Computed values

## InGeTe3 in R-3
rVV10 results
bulk modulus: 27 GPa

## hexagonal LaHfGe3 (lanthanum hafnium germanide) in P63/mmc
PBEsol results
bulk modulus: 99 GPa

## Ag4Ni5 in C2/m
PET-OMat-S (machine-learned potential) results
bulk modulus: 127 GPa

## tetragonal Ti-Cu-Ni-Pt compound Ti8CuNi2Pt in I4/mmm
PET-OMat-S (machine-learned potential) results
bulk modulus: 137 GPa

## orthorhombic W-Pt-Pd compound W2PtPd3 in Pmm2
PET-MAD-S 1.6 (machine-learned potential) results
bulk modulus: 241 GPa

## PtNi2Sn4 in R-3m
PET-OMat-S (machine-learned potential) results
bulk modulus: 98 GPa

## monoclinic Ba4Ag2O (barium silver oxide) in P21/m
PBEsol results
bulk modulus: 18 GPa

## rhombohedral Al3GaSb3As in R3m
PET-MAD-S 1.6 (machine-learned potential) results
bulk modulus: 54 GPa

## tetragonal Hf-Ir-In compound HfIr2In in I4/mmm
PBEsol results
bulk modulus: 223 GPa

## orthorhombic Fe5B2 (iron boride) in Cmmm
SevenNet-0 (machine-learned potential) results
bulk modulus: 240 GPa

## hexagonal Zr-Nb-Sn-Pb compound Zr3Nb3Sn2Pb in P-62m
PET-OMat-S (machine-learned potential) results
bulk modulus: 127 GPa

## antifluorite Mg2C
AFQMC results
bulk modulus: 96 GPa
experiment: bulk modulus = 87 GPa (cubic)

## hexagonal Mo-Pt-Pd compound MoPt3Pd3 in P63/m
PBEsol results
bulk modulus: 257 GPa

## hexagonal La-Rh-Ga compound LaRhGa in P-62m
PBEsol results
bulk modulus: 93 GPa

## monoclinic Pt-Au compound Pt4Au in C2/m
r2SCAN results
bulk modulus: 243 GPa

## ZrTiCu in P4/nmm
r2SCAN results
bulk modulus: 117 GPa

## MgCd3Sn2O8 in Pm
PBEsol results
bulk modulus: 149 GPa

## monoclinic Sc3As2S in C2/m
PET-MAD-S 1.6 (machine-learned potential) results
bulk modulus: 85 GPa

## Sc2ZnN in Cmcm
PBEsol results
bulk modulus: 114 GPa

## orthorhombic Ba-Cu-Zn compound Ba2CuZn in Amm2
PBEsol results
bulk modulus: 19 GPa

## trigonal SnNi2Se3 (tin nickel selenide) in P-3m1
SevenNet-l3i5 (machine-learned potential) results
bulk modulus: 34 GPa

## tetragonal Zr-Ta-Fe compound ZrTa2Fe3 in P4/mmm
SevenNet-l3i5 (machine-learned potential) results
bulk modulus: 178 GPa

## GaS in Cm
HSE06+D3(BJ) results
bulk modulus: 41 GPa
experiment: GaS (P63/mmc): bulk modulus = 37 GPa

## monoclinic Sc2Te (scandium telluride) in C2/m
PET-MAD-S 1.6 (machine-learned potential) results
bulk modulus: 46 GPa

## CdS in P42/mnm
GAM results
bulk modulus: 45 GPa
experiment: CdS (P63mc): bulk modulus = 59 GPa

## La2IrPd in P4/mmm
PBEsol results
bulk modulus: 92 GPa

## chalcopyrite CdSiSb2
r2SCAN results
bulk modulus: 51 GPa

## monoclinic Cs2KHSe2O8 in C2/m
MACE-MPA-0 (machine-learned potential) results
bulk modulus: 17 GPa

## tetragonal Ba-Pt-Al compound BaPt2Al2 in I4/mmm
PBEsol results
bulk modulus: 79 GPa

## cubic Zn3CuS4 (zinc copper sulfide) in P-43m
PBEsol results
bulk modulus: 81 GPa

## tetragonal Ti2NbC2N in I4mm
PET-OMat-S (machine-learned potential) results
bulk modulus: 266 GPa

## Sc2AuAl3 in P63/mmc
PBEsol results
bulk modulus: 107 GPa